K3CeNp2S6 [C2/m] / r2SCAN+rVV10 / mean Bader charge (K): 0.80 e / mean Bader charge (Ce): 1.85 e / mean Bader charge (Np): 1.89 e / mean Bader charge (S): -1.34 e
C7H7I2N [No. 60] / r2SCAN+rVV10 / electrons per atom (filled shells, I 5p): 4.9 / band centre from the valence band top (filled shells, I 5p): -1.62 eV
LaPd2 [No. 63] / r²SCAN / shear modulus: 26.4 GPa / Young's modulus: 72.6 GPa / Poisson ratio: 0.38 / density: 9.18 g/cm³ / hydrostatic bulk modulus: 96.6 GPa / universal anisotropy index: 1.0
V2IrPd [P4/mmm] / r²SCAN (remark: With all its spins parallel, the crystal lies 22 meV per spin above this order in r2SCAN, which is far less than in the model. So its spins don't follow the model, and none of these values can be relied on) / mean spins with what they induce (V): 0.86 μB
LiBaNiF6 [No. 9] / r2SCAN+U / volume: 14 Å³ per atom
Li2FeTeO6 [P1] / r2SCAN+U / mean Bader charge (Li): 0.90 e / mean Bader charge (Fe): 2.02 e / mean Bader charge (Te): 3.44 e / mean Bader charge (O): -1.21 e
C2H8MnN10 [No. 4] / HSE06 / theoretical band gap: 4.2 eV
KVO(SO4)2 [No. 19] / r2SCAN + spin-orbit coupling / valence spin splitting: 0.00 meV / conduction spin splitting: 0.00 meV
Rb4K2BiAs [No. 187] / r2SCAN+rVV10 / electron mass (in the ab plane): 0.15 m_e / electron mass (along c): 0.11 m_e
Zr2V3Fe [No. 166] / r²SCAN / resistivity times mean free path along worst axis: 14.9 ×10⁻¹⁶ Ω m² / spin polarisation of current: 20 %
TiGe2O6 [C2/c] / r²SCAN / shear modulus: 54.3 GPa / Young's modulus: 137 GPa / Poisson ratio: 0.26 / density: 4.15 g/cm³ / hydrostatic bulk modulus: 95.4 GPa / universal anisotropy index: 0.14
Sr6Te5Se [No. 12] / r2SCAN+rVV10 / gap slope with pressure: -66.2 meV/GPa / theoretical gap slope with log volume: 2.51 eV / theoretical least direct gap slope with log volume: 1.71 eV / hydrostatic bulk modulus: 37.9 GPa
monoclinic Cu2SiS3 / r²SCAN / hole mass (at 8° from the normal to the ab plane): 0.67 m_e / hole mass (along b): 1.7 m_e / hole mass (at 8° from a): 2.9 m_e
Rb5Hg2F12 [No. 12] / r²SCAN / nearest neighbours (F–F): 1.96 Å / nearest neighbours (Hg–F): 2.09 Å / nearest neighbours (Rb–F): 2.62 Å
Y4RhTe3 [P2/c] / r2SCAN+rVV10 / resistivity times mean free path along worst axis: 56.0 ×10⁻¹⁶ Ω m²
Sc2Ir6B [No. 225] / r²SCAN / volume: 14 Å³ per atom
Si(SeO3)2 [No. 14] / r²SCAN / distance to the next valence band: 0.00 eV
Na5US5 [No. 12] / r²SCAN / electron mass (along b): 3.6 m_e / electron mass (at 24° from [101]): 27 m_e
Tl2ErInI6 [R3] / r2SCAN+rVV10 / formation energy: -1.0 eV per atom
La4Pd12Al [No. 229] / r²SCAN / elastic constant (C11): 164 GPa / elastic constant (C12): 98.0 GPa / elastic constant (C44): 23.1 GPa
Ba2AgSn3 [No. 69] / r²SCAN / bulk modulus: 39 GPa
KMo5O13 [P21] / r2SCAN+U / other spins edge below the valence band top: 1.62 eV / other spins edge above the conduction band bottom: 0.73 eV
CoNi3 [No. 47] / r²SCAN / bulk modulus: 222 GPa
CaMgZn [No. 14] / r²SCAN / reflectance (450 nm): 69 % / reflectance (550 nm): 77 % / reflectance (633 nm): 79 % / reflectance (650 nm): 79 %